Calculated properties

Task: estimate the SCAN result for a neutral Sb interstitial in GaSb (P3m1) (36-atom cell).
Answer: calculated gap between filled and empty levels 0.000 eV

Task: estimate the DFT-PBE result for neutral selenium on the sulfur site (site 2 of 3) in Cd₂Hg₂S₃Se (R3m) (32-atom cell).
Answer: calculated gap between filled and empty levels 0.000 eV

Q: What does WC+SOC give for InGa₅PSb₅ (Pmm2)?
A: The calculated gap between filled and empty levels is 0.000 eV.

Task: estimate the DFT (LDA) result for the neutral sodium vacancy (11-fold site) in hexagonal sodium bismuthide (P6₃/mmc) (24-atom cell).
Answer: calculated gap between filled and empty levels 0.000 eV

Task: estimate the DFT-PBEsol result for Ga₃P₂Bi (I4̄m2).
Answer: calculated gap between filled and empty levels 0.000 eV

Task: estimate the PW91 result for CdO (Fm-3m).
Answer: calculated gap between filled and empty levels 0.000 eV

Q: What does DFT-r2SCAN give for the neutral phosphorus vacancy (site 2 of 2) in In₄P₂AsSb (R3m) (32-atom cell)?
A: The calculated gap between filled and empty levels is 0.000 eV.

Task: estimate the RPBE+D3 result for carbon-site boron (site 5 of 7) in 21R-silicon carbide (14.3% B).
Answer: calculated gap between filled and empty levels 0.000 eV

Q: What does RPBE give for Bi substituting for Sn (site 4 of 4) in Sn4GeS5Se5 (P3m1) (8.33% Bi)?
A: The calculated gap between filled and empty levels is 0.000 eV.

Q: What does optB88-vdW give for germanium-site phosphorus (site 2 of 7) in ordered Si₀.₅Ge₀.₅ (R3m) (14.3% P)?
A: The calculated gap between filled and empty levels is 0.000 eV.

Q: What does DFT-PBEsol give for the neutral silicon vacancy (4-fold site) in zinc metasilicate (ZnSiO₃) (Cm) (30-atom cell)?
A: The calculated gap between filled and empty levels is 0.000 eV.

Q: What does HSEsol give for the neutral oxygen vacancy (site 2 of 3) in Ti₃Se₂O₄ (C2) (27-atom cell)?
A: The calculated gap between filled and empty levels is 1.783 eV.

Q: What does DFT-HSE06 give for zinc-site copper in ordered Mg₀.₇₅Zn₀.₂₅O (P2/m) (1 in 4)?
A: The calculated gap between filled and empty levels is 3.128 eV, the net spin moment of the cell is 1 μB and the largest spin moment on one atom is 0.729 μB.

Task: estimate the DFT-PBE result for As substituting for Ge in diamond-cubic Ge (Fd-3m) (3.12% As).
Answer: calculated gap between filled and empty levels 0.000 eV

Task: estimate the HSE06@PBE result for neutral gallium on the indium site in InGaS₃ (R32) (30-atom cell) (remark: doubtful).
Answer: calculated gap between filled and empty levels 0.916 eV

Q: What does r²SCAN0 give for selenium-site phosphorus in In₄TeSeS₂ (P3m1) (under -1.5% of biaxial strain in the (0001) plane (on the ordered crystal's own axes), 1 in 4)?
A: The calculated gap between filled and empty levels is 0.000 eV.

Q: What does DFT-PBE give for a neutral native tin interstitial in TiSn₃S₈ (R3̄m) (24-atom cell)?
A: The calculated gap between filled and empty levels is 0.000 eV.

Task: estimate the mBJ result for a neutral Te vacancy (site 2 of 3) in Mo2SeTe3 (P3m1) (24-atom cell).
Answer: calculated gap between filled and empty levels 0.000 eV

Q: What does r²SCAN+rVV10 give for the neutral arsenic vacancy in B₂SbAs (P4̄m2) (32-atom cell)?
A: The calculated gap between filled and empty levels is 0.000 eV.

Task: estimate the DFT (LDA) result for selenium-site bismuth in HfSSe (P3m1) (11.1% Bi).
Answer: calculated gap between filled and empty levels 0.000 eV

Q: What does rev-vdW-DF2 give for a neutral C vacancy (site 2 of 2) in C (C2/m) (36-atom cell) (remark: doubtful: the moment doesn't fit the electron count, so bands are partly filled on this k-mesh)?
A: The calculated gap between filled and empty levels is 0.000 eV.

Task: estimate the DFT-PBE result for Pb substituting for Sn in SnGe (P3m1) (1 in 18).
Answer: calculated gap between filled and empty levels 0.000 eV

Task: estimate the DFT-r2SCAN result for Al substituting for Hg in beta-HgS (F-43m) (1 in 16).
Answer: calculated gap between filled and empty levels 0.000 eV

Q: What does r²SCAN+D3(BJ)-ATM give for the neutral sulfur vacancy (site 4 of 4) in Sn₄S₅Se₂Te (Cm) (24-atom cell)?
A: The calculated gap between filled and empty levels is 0.000 eV.